{"compound": "orthorhombic Sb2Se3", "space_group": "Pnma", "system": "sheet, 2 layers", "method": "PBEsol+D3", "effective mass of electrons [m₀]": 0.19}
{"compound": "monoclinic Ga5AlP6", "space_group": "Cm", "method": "DFT-PBEsol", "average nearest-neighbor distance around P (CN = 4) [angstrom]": 2.357}